clean W(110), surface W atom (bonded to 10 W, and to C of the adsorbate; level with the adsorbate-free surface's top heavy atom) beside intact adsorbed acetic acid, adsorbed at a surface density of 0.88 × 10¹⁴ per cm² by r2SCAN ΔSCF on r2SCAN+rVV10 geometries (remark: its lab check passed, but had no case like this; at best metastable, as a reacted form is lower) => W 4f7/2 core-electron binding energy (CEBE) from E_F on a scale anchored to one measured line 31.12 eV, XPS chemical shift of W 4f7/2 from the substrate component -0.27 eV, initial-state contribution to the W 4f7/2 core-level shift relative to the substrate peak -0.11 eV, final-state term of ΔE_B(W 4f7/2) relative to the substrate peak -0.16 eV